Simulation summary

Formula; System; Theory; Remark; ¹⁹³Ir isotropic hyperfine coupling constant A_iso [MHz]
rutile (TiO2); iridium on the titanium site, charge +3, spin 1, about D2h symmetry, nucleus: Ir with 6 O at 1.88 to 1.89 Å, part of the defect and with the most spin; PBEsol on HSE06 geometries; "transition-metal guests' couplings missed their lab check; the ground state is unsure; much of the isotropic part may be the PAW potential's error; the PAW potential made test molecules' isotropic parts too large; the orbital term is left out, and may be large; the isotropic part lacks core polarization"; -46.3
m-HfO2; iridium on the hafnium site, charge 0, spin 1/2, about C1 symmetry, nucleus: Ir with 6 O at 1.94 to 2.13 Å, part of the defect and with the most spin; DD-PBE0 on HSE06 geometries; "transition-metal guests' couplings missed their lab check; much of the isotropic part may be the PAW potential's error; the PAW potential made test molecules' isotropic parts too large; the orbital term is left out, and may be large; the isotropic part lacks core polarization"; -62.2